DFT results

With r²SCAN, we obtain for La6Cu6O17 in #12 (remark: has imaginary modes; may be too low, without LO-TO splitting) a highest phonon frequency of 681 cm-1.
With r²SCAN, we obtain for CaMg5Se6 in C2/m (at 300 K) a lattice thermal conductivity within one 100 nm grain (a) of 2.6 W/(m K), a lattice thermal conductivity within one 100 nm grain (b) of 2.4 W/(m K) and a lattice thermal conductivity within one 100 nm grain (c) of 2.6 W/(m K).